Calculated properties

Compound	Symmetry	Theory	D(E) averaged from about 0.2 eV below to about 0.2 eV above E$_{F}$ [states/eV per atom]
hexagonal MgCuSb	P6$_{3}$mc	r2SCAN+SOC	0.082